Calculated properties

a free-standing (001) film of 8 cation layers cut from polar orthorhombic (Pca21) Hf0.5Zr0.5O2, polar axis c, Hf and Zr in alternate planes, 1×2 cell, with 1 × (O²⁻ added on the positive face and O²⁻ taken off on the negative face) per 53 Å² cell by r²SCAN on r²SCAN+rVV10 geometries (remark: not checked against measurements) -> vacuum level offset ΔE_vac (positive polar face minus negative polar face) -0.49 eV
substrate-free film of 6 cation layers cut parallel to (0001) from a wurtzite-type AlN crystal (P63mc), 2×2 cell, with 1 × (Cl⁻ added on the positive face and H⁺ added on the negative face) per 33 Å² cell, faces named by its polarization as cut by r²SCAN on r²SCAN+rVV10 geometries (remark: not checked against measurements; the film left that phase as it relaxed, and what it became depends on the search; sensitive to the arrangement of H) -> vacuum level offset ΔE_vac (positive polar face minus negative polar face) 4.02 eV